DFT results

Crystal, Symmetry, System, Method, Result, experiment
CoAg, P-6m2, "Zn substituting for Ag (next to 9 Ag and 3 Co), 1 in 27", GGA-PBEsol, density of states within about 0.4 eV of the Fermi level 0.787 states/eV per atom; spin polarisation near the Fermi level -55.63 %; net spin moment of the cell 45.7 μB; largest spin moment on one atom 1.780 μB, -
MgPt4Ni3Pd, "Fmm2, No. 42", -, EAM (force field), transverse speed of sound in a polycrystal 1.965 km/s; elastic Debye temperature 273.2 K, -
Ti4NiCu, P4/mmm, "Co substituting for Ni, 1 in 4", r²SCAN, density of states within about 0.4 eV of the Fermi level 0.715 states/eV per atom, -
ordered Hf0.5Ti0.5O2, "Pnc2, No. 30", -, r2SCAN+SOC, theoretical widest gap near the Fermi level 3.656 eV; theoretical gap between filled and empty levels 3.656 eV, "Hf0.5Ti0.5O2 (orthorhombic, Pbcn): optical gap 3.42 eV (film, annealed, indirect allowed transition, XPS Hf:Ti 0.38:0.62, optical absorption)"
CaBiBS4, "C2/m, No. 12", "2D sheet, 1 layer", r2SCAN+D3(BJ), electron affinity 3.73 eV, -
hexagonal TiB2, -, "tin replacing titanium, 1 in 8", GGA-PBEsol, substitution energy 7.59 eV, -
CaZnPH (11-20) surface, "R-3m, No. 166", 4.0 Å film, HSE, theoretical smallest direct gap 2.895 eV, -
Hf2PdCu, "P4/mmm, No. 123", -, r²SCAN, density of states within about 0.2 eV of the Fermi level 0.849 states/eV per atom; mean Fermi velocity 3.444 10⁵ m/s, -